| Formula | Space group | Case | Theory | Remark | Lowest q = 0 optical phonon frequency ν$_{opt}$ (minus sign if imaginary) [cm^-1] |
|---|---|---|---|---|---|
| AlInO$_3$ | R3m | -0.75% biaxial strain in the (10-10) plane | GGA-PBE | - | 178.2 |
| Cd$_2$AgAu | Fm$\bar{3}$m | - | GGA-PBEsol | - | 85.48 |
| perovskite potassium magnesium hydride | - | +1.5% biaxial strain in the (001) plane | GGA-PBEsol | - | 182.3 |
| beta-indium monoselenide | - | +1.6% biaxial strain in the (0001) plane, other dimensions held | PBE+D3 | - | 16.93 |
| Al$_2$GeSiO$_7$ | Cm | - | SevenNet-l3i5 (machine-learned potential) | - | -40.54 |
| NbTiN$_2$ | Pmm2 | - | PET-MAD-S 1.6 (machine-learned potential) | - | 254.5 |
| BiIn$_2$Se$_4$ | P4/nnc | - | SevenNet-l3i5 (machine-learned potential) | - | 20.54 |
| boron nitride | - | free-standing 2D crystal, +2% biaxial strain in its plane | GGA-PBE | - | 805.2 |
| LaAlGa2S6 | P4/mmm | - | SevenNet-l3i5 (machine-learned potential) | - | -163.0 |
| PbSe | P63/mmc | - | DFT-LDA | - | 36.14 |
| SnPbTe$_2$ | P4/mmm | +1.5% uniaxial strain along [100], other dimensions held | PET-MAD-S 1.6 (machine-learned potential) | - | -52.10 |
| lanthanum yttrium sulfide | P3m1 | - | PET-OMAD-S (machine-learned potential) | - | 80.29 |
| BeHg2S2Se | P3m1 | - | MACE-MPA-0 (machine-learned potential) | - | 19.78 |
| Cs$_5$Cl$_4$I | P4/mmm | - | PET-OMAD-S (machine-learned potential) | - | -37.42 |
| CoPtGe2 | P21 | - | MACE-MPA-0 (machine-learned potential) | doubtful: it relaxed to a cell whose proportions differ from the given one's by over 8% | 58.28 |
| NiAgIr2 | P4mm | - | SevenNet-0 (machine-learned potential) | - | 81.69 |